Computed values

| crystal | space group | case | method | result |
|---|---|---|---|---|
| cubic ZrNi$_{2}$Al | No. 225 | - | HSE06 | electronic density of states near the Fermi level (within about 0.2 eV) 0.613 states/eV per atom; Fermi velocity averaged over the Fermi surface 4.176 10⁵ m/s |
| tetragonal TiPd$_{2}$ | No. 139 | -1% strain applied along the [001] axis | HSE06 | electronic density of states near the Fermi level (within about 0.2 eV) 0.469 states/eV per atom; Fermi velocity averaged over the Fermi surface 3.894 10⁵ m/s; total energy per atom referenced to zero strain 0.635 meV atom⁻¹; stress along the uniaxial loading direction (positive for tension) -1.301 GPa |
| tetragonal Pt$_{3}$Cd | No. 123 | - | HSE06 | electronic density of states near the Fermi level (within about 0.2 eV) 0.649 states/eV per atom; Fermi velocity averaged over the Fermi surface 5.843 10⁵ m/s; Hill-averaged shear modulus G$_{H}$ 62.69 GPa; modulus of elasticity (Hill average) 170.9 GPa; C$_{11}$ 317.7 GPa; C$_{12}$ 121.9 GPa |
| TaNbSiC3 | P3m1 | - | PBEsol | electronic density of states near the Fermi level (within about 0.2 eV) 0.493 states/eV per atom; Hill-averaged shear modulus G$_{H}$ 66.28 GPa; modulus of elasticity (Hill average) 179.9 GPa; C$_{11}$ 352.2 GPa; C$_{12}$ 122.4 GPa; C$_{13}$ 138.8 GPa |